Calculated properties

When trigonal AcO6ScW in P312 is calculated with PBEsol, the elastic stiffness coefficient c13 is 86.51 GPa, the elastic stiffness coefficient c33 is 150.1 GPa, the elastic stiffness coefficient c44 is 53.37 GPa, the VRH Poisson's ratio is 0.328, the polycrystalline longitudinal sound velocity is 5.258 km/s and the polycrystalline shear wave velocity is 2.660 km/s.

We ran PBEsol on rhombohedral CHfNb in R3m and found that its elastic stiffness coefficient c13 is 111.1 GPa, its elastic stiffness coefficient c33 is 305.2 GPa, its elastic stiffness coefficient c44 is 21.88 GPa, its directionally averaged bare plasma frequency is 4.562 eV, its bare in-plane plasma frequency ωp,ab is 4.288 eV and its Drude plasma frequency for light polarized along c is 5.066 eV.

We ran PBEsol on tetragonal Cl4I2K2Te in I4/m and found that its elastic stiffness coefficient c13 is 8.75 GPa, its elastic stiffness coefficient c33 is 18.20 GPa, its elastic stiffness coefficient c44 is 6.36 GPa, its VRH Poisson's ratio is 0.293, its polycrystalline longitudinal sound velocity is 2.130 km/s and its polycrystalline shear wave velocity is 1.153 km/s.

When tetragonal CdGa2Hf in P4/mmm is calculated with PBEsol, the elastic stiffness coefficient c13 is 70.07 GPa, the elastic stiffness coefficient c33 is 186.6 GPa, the elastic stiffness coefficient c44 is 47.52 GPa, the VRH Poisson's ratio is 0.291, the polycrystalline longitudinal sound velocity is 4.147 km/s and the polycrystalline shear wave velocity is 2.253 km/s.

We ran HSE06 on CsKRb2Mg4P4 in I4mm and found that its elastic stiffness coefficient c13 is 14.01 GPa, its elastic stiffness coefficient c33 is 25.75 GPa, its elastic stiffness coefficient c44 is 14.06 GPa, its VRH Poisson's ratio is 0.196, its polycrystalline longitudinal sound velocity is 4.166 km/s and its polycrystalline shear wave velocity is 2.561 km/s.

We ran PBEsol on Ba3STe2 in I4/mmm and found that its elastic stiffness coefficient c13 is 10.89 GPa, its elastic stiffness coefficient c33 is 86.17 GPa, its elastic stiffness coefficient c44 is 12.67 GPa, its VRH Poisson's ratio is 0.262, its polycrystalline longitudinal sound velocity is 3.492 km/s and its polycrystalline shear wave velocity is 1.982 km/s.

When tetragonal GaKS4Si in I-4 is calculated with LDA, the elastic stiffness coefficient c13 is 18.20 GPa, the elastic stiffness coefficient c33 is 38.33 GPa, the elastic stiffness coefficient c44 is 12.87 GPa, the VRH Poisson's ratio is 0.264, the polycrystalline longitudinal sound velocity is 4.327 km/s and the polycrystalline shear wave velocity is 2.452 km/s.

When Sc2SnP in R-3m is calculated with HSE06, the elastic stiffness coefficient c13 is 56.00 GPa, the elastic stiffness coefficient c33 is 152.2 GPa, the elastic stiffness coefficient c44 is 49.01 GPa, the VRH Poisson's ratio is 0.269, the polycrystalline longitudinal sound velocity is 5.541 km/s and the polycrystalline shear wave velocity is 3.116 km/s.

We ran PBEsol on tetragonal Al4GaSb5 in I-4m2 and found that its elastic stiffness coefficient c13 is 39.98 GPa, its elastic stiffness coefficient c33 is 79.44 GPa, its elastic stiffness coefficient c44 is 37.04 GPa, its VRH Poisson's ratio is 0.268, its HV (empirical estimate) is 4.423 GPa and its polycrystalline longitudinal sound velocity is 4.549 km/s.

When V2Se3Te in P-6m2 is calculated with rVV10, the elastic stiffness coefficient c13 is 17.41 GPa, the elastic stiffness coefficient c33 is 40.64 GPa, the elastic stiffness coefficient c44 is 9.28 GPa, the largest local spin magnetic moment μ_spin is 0.960 μ_B and the VRH Poisson's ratio is 0.309.

We ran PBEsol on tetragonal Ga4O4Si in I-4 and found that its elastic stiffness coefficient c13 is 72.74 GPa, its elastic stiffness coefficient c33 is 133.0 GPa, its elastic stiffness coefficient c44 is 51.04 GPa, its VRH Poisson's ratio is 0.313, its polycrystalline longitudinal sound velocity is 5.347 km/s and its polycrystalline shear wave velocity is 2.788 km/s.

When rhombohedral H4I3NSn in R3 is calculated with GAM, the elastic stiffness coefficient c13 is 5.83 GPa, the elastic stiffness coefficient c33 is 10.09 GPa, the elastic stiffness coefficient c44 is 1.69 GPa, the VRH Poisson's ratio is 0.374, the polycrystalline longitudinal sound velocity is 1.949 km/s and the polycrystalline shear wave velocity is 0.874 km/s.